DFT results

formula & system & theory & saddle-point distance R(H···Si) of the bond formed in the reaction [angstrom] & saddle-point distance R(Si···N) of the bond formed in the reaction [angstrom] & TS bond length of the scissile N-H bond [angstrom] & Si-Si distance at the transition state (a bond that the reaction breaks) [Å] \\
\hline
SiO$_{2}$(101) (α-cristobalite, 4.9 single silanols/nm²) & reaction O-SiH2(SiH3)* + NH3 → O-SiH2(NH2)* + SiH4 (co-reactant's ligand exchange; following O-H* + Si3H8 → O-SiH2(SiH3)* + SiH4; the grafted Si is bonded to one O of the surface), 1.63 nm² cell & r²SCAN+rVV10 & 2.55 & 1.85 & 1.04 & 3.16 \\